## Mg<sub>2</sub>Cd<sub>4</sub>Se<sub>3</sub>Te<sub>3</sub> in #156, at 6 GPa
DFT-PBEsol results
change in cell volume: -10.25 %

## In<sub>5</sub>GaAs<sub>6</sub> in #115, at 1.5 GPa
DFT (r2SCAN) results
change in cell volume: -2.348 %

## CoNi2Si6 in I4/mmm, at 6 GPa
DFT-PBEsol results
change in cell volume: -3.128 %

## CuAuO<sub>2</sub> in #166, at 6 GPa
DFT-PBE results
change in cell volume: -4.114 %

## Cu2CoSn in Fm-3m, at 2 GPa
DFT (r2SCAN) results
change in cell volume: -1.388 %

## La<sub>2</sub>ScAlO<sub>6</sub> in #123, at 5 GPa
DFT-PBE results
change in cell volume: -2.724 %

## TiTaRu2 in P4/mmm, at 2 GPa
DFT-PBEsol results
change in cell volume: -0.786 %

## beta-tridymite SiO2 in P63/mmc, at 6 GPa
DFT (r2SCAN) results
change in cell volume: -3.495 %

## TaNiSi<sub>2</sub> in #139, at 5 GPa
DFT-PBEsol results
change in cell volume: -2.369 %

## hafnium germanate in #115, at 16 GPa
DFT-PBE results
change in cell volume: -8.496 %

## SnWO5 in I4mm, at 6 GPa
DFT-PBE results
change in cell volume: -5.381 %

## ZnIn<sub>2</sub>SnO<sub>6</sub> in #187, at 15 GPa
DFT (r2SCAN) results
change in cell volume: -7.471 %

## Pt2Au2CdGe in P-6m2, at 1.5 GPa
DFT-PBE results
change in cell volume: -1.048 %

## HgZnS<sub>2</sub> in #156, at 2 GPa
DFT (LDA) results
change in cell volume: -2.579 %

## InGa<sub>4</sub>As<sub>5</sub> in #160, at 4 GPa
DFT-PBEsol results
change in cell volume: -5.293 %

## HfSi<sub>3</sub>C<sub>2</sub>Ge<sub>2</sub> in #156, at 6 GPa
DFT-PBE results
change in cell volume: -4.591 %

## MnGa2SiO6 in P-6m2, at 6 GPa
DFT-PBEsol results
change in cell volume: -4.062 %

## Cd<sub>6</sub>S<sub>3</sub>Se<sub>2</sub>Te in #123, at 8 GPa
DFT-PBE results
change in cell volume: -9.611 %

## HfSn<sub>3</sub>S<sub>8</sub> in #115, at 3 GPa
r2SCAN+D3(BJ) results
change in cell volume: -5.339 %

## hexagonal WMoP₂Br₂ in P6̄m2, under 1 GPa
rev-vdW-DF2 results
change in cell volume: -1.483 %

## tetragonal indium(II) telluride in #140, at 8 GPa
DFT-PBE results
remark: doubtful: the k-mesh, or the interpolation on it, may be too coarse
change in cell volume: -21.07 %

## γ-TiCu in P4/nmm, at 8 GPa
DFT-PBE results
change in cell volume: -5.303 %

## Ni<sub>3</sub>Fe in #166, at 12 GPa
DFT-PBEsol results
change in cell volume: -4.883 %

## Sr<sub>2</sub>CaTi<sub>3</sub>O<sub>9</sub> in #123, at 6 GPa
DFT-PBEsol results
change in cell volume: -2.967 %